Within r²SCAN-D4//PBE0-D3(BJ), the gas-phase reaction Sc2Cl6 → 2 ScCl3 (remark: not checked against measurements) is found to have a ΔH_d at 298 K (dissociation) of 195.7 kJ mol⁻¹.

Within CCSD(T)//PBE0-D3(BJ), the gas-phase reaction [AlCl2Br]2 → 2 AlCl2Br is found to have an enthalpy change of dissociation at 298 K of 124.7 kJ mol⁻¹.